Q: What does DFT-HSE06 give for Zn<sub>2</sub>Fr<sub>2</sub>Te<sub>3</sub> (C2/m, monoclinic)?
A: The mean atomic volume is 39.5 Å3/atom.